First-principles data

HSE run on ordered Hf0.5ZrTi0.5N (space group No. 38) finished: calculated band gap = 0.00 eV
vdW-DF-C09 run on Pt4NiCu5 (space group No. 123) finished: calculated band gap = 0.00 eV
optB88-vdW run on CsAgO (space group No. 139) finished: calculated band gap = 1.52 eV
GGA-PBEsol run on FeNb2O6 (space group P42/mnm) finished: calculated band gap = 0.00 eV [measured: FeNb2O6 (columbite, Pbcn): band gap 2.08 eV (Fe2+ to Nb5+ charge transfer)]
rMS-RPBEl run on VSn3S4Te4 (space group P3m1) finished: calculated band gap = 0.00 eV
BLYP run on CaInVF6 (space group No. 149), +2% uniaxial strain along [0001] finished: calculated band gap = 0.00 eV
HSE run on Mg4Sn3S7 (space group Imm2), at 1.5 GPa finished: calculated band gap = 0.55 eV
HSE run on CaPbSn2Te4 (space group No. 65) finished: calculated band gap = 0.49 eV